{"compound": "triclinic Na14Se3P4O16", "space_group": "No. 1", "method": "r²SCAN", "mean atomic volume [Å^3/atom]": 13.9}
{"compound": "rhombohedral RhSc3O6", "space_group": "No. 148", "method": "r2SCAN+rVV10", "mean atomic volume [Å^3/atom]": 11.5}
{"compound": "monoclinic Fe3O12H5P2", "space_group": "No. 8", "method": "r2SCAN+U+rVV10, by a search for non-collinear orders", "total magnetization from a noncollinear calculation [μB per formula unit]": 0.00}
{"compound": "CoGeMoSe6", "space_group": "P21/c", "method": "r2SCAN+rVV10", "total magnetic moment per atom [μ_B/atom]": 0.00}
{"compound": "rhombohedral MoZnN2", "space_group": "No. 160", "method": "r²SCAN", "mean atomic volume [Å^3/atom]": 10.5}
{"compound": "Cd3Be2O5", "space_group": "Cmc21", "method": "r²SCAN", "calculated minimum vertical gap between the valence and conduction bands [eV]": 1.55}
{"compound": "rhombohedral Rh4SiSe7", "space_group": "No. 146", "system": "no spin", "method": "r2SCAN+rVV10", "mean atomic volume [Å^3/atom]": 17.8}
{"compound": "monoclinic Cu2Ge2Te3", "space_group": "No. 4", "method": "r2SCAN+rVV10", "mass per unit volume [g cm⁻³]": 6.02, "energy above the convex hull of competing phases [meV per atom]": 39, "cohesive energy of the solid [eV atom⁻¹]": 3.47, "DOS at EF [per eV per atom]": 0.09}
{"compound": "ZnPdScF7", "space_group": "P21/c", "method": "r²SCAN", "ΔHf [eV atom⁻¹]": -2.87}
{"compound": "orthorhombic BeCd2O3", "space_group": "No. 29", "method": "r²SCAN", "mass per unit volume [g cm⁻³]": 7.06, "energy above the convex hull of competing phases [meV per atom]": 40, "cohesive energy of the solid [eV atom⁻¹]": 4.20, "DOS at EF [per eV per atom]": 0.01}
{"compound": "monoclinic AgRuO5P", "space_group": "No. 12", "method": "r2SCAN+rVV10", "ΔHf [eV atom⁻¹]": -1.48}
{"compound": "trigonal SnAsTe", "space_group": "No. 164", "method": "r2SCAN+rVV10", "incompressibility [GPa]": 34}
{"compound": "hexagonal NbCoN2", "space_group": "No. 186", "method": "r²SCAN", "mean atomic volume [Å^3/atom]": 10.8}
{"compound": "triclinic SiSe3", "space_group": "No. 2", "method": "r2SCAN+rVV10", "mean atomic volume [Å^3/atom]": 27.7}
{"compound": "monoclinic RhAg2SiSe5", "space_group": "No. 11", "method": "PET-MAD, harmonic, on a structure that the potential relaxed and DFT didn't", "lowest Γ-point optical phonon frequency from a machine-learned potential (negative if imaginary) [cm^-1]": 25, "highest Γ-point phonon frequency without LO-TO splitting (machine-learning potential) [cm^-1]": 439, "minimum phonon frequency over cell-doubling q-points with a machine-learned interatomic potential (negative values denote imaginary frequencies) [cm^-1]": 15, "wavenumber of the largest imaginary mode from a machine-learned force field (written as negative, 0 if absent) [cm^-1]": 0, "upper limit of the phonon spectrum predicted by an ML potential [cm^-1]": 443, "⟨ωph⟩ (ML potential) [cm^-1]": 159}
{"compound": "hexagonal InPtTb", "space_group": "No. 189", "method": "r²SCAN", "ΔHf [eV atom⁻¹]": -1.14}
{"compound": "CoMoTeO6", "space_group": "P21212", "method": "derived from the RPA on the spins' coupling (on r2SCAN+U's orbitals)", "RPA energy of the ferromagnetic state relative to the most stable antiparallel order [meV per magnetic atom]": 10}
{"compound": "orthorhombic SnScCuS3", "space_group": "No. 36", "method": "r2SCAN+rVV10", "calculated band gap [eV]": 1.25}
{"compound": "trigonal NiC", "space_group": "No. 164", "method": "r2SCAN+rVV10", "mass per unit volume [g cm⁻³]": 6.22, "energy above the convex hull of competing phases [meV per atom]": 33, "cohesive energy of the solid [eV atom⁻¹]": 6.28, "DOS at EF [per eV per atom]": 0.56}
{"compound": "hexagonal Hg2La", "space_group": "No. 191", "method": "r²SCAN", "mass per unit volume [g cm⁻³]": 11.26, "energy above the convex hull of competing phases [meV per atom]": -23, "cohesive energy of the solid [eV atom⁻¹]": 2.20, "DOS at EF [per eV per atom]": 0.70}
{"compound": "cubic Mn4Ta3Zr", "space_group": "No. 229", "system": "(211) surface, no spin", "method": "r²SCAN", "surface energy σ [J m⁻²]": 3.29}
{"compound": "triclinic VBaSe4", "space_group": "No. 2", "method": "r²SCAN", "mean atomic volume [Å^3/atom]": 26.2}
{"compound": "triclinic W5SrGe3", "space_group": "No. 2", "method": "r²SCAN", "mass per unit volume [g cm⁻³]": 11.66, "energy above the convex hull of competing phases [meV per atom]": 95, "cohesive energy of the solid [eV atom⁻¹]": 6.02, "DOS at EF [per eV per atom]": 0.37}
{"compound": "tetragonal VGd", "space_group": "No. 129", "method": "r²SCAN", "ΔHf [eV atom⁻¹]": 0.18}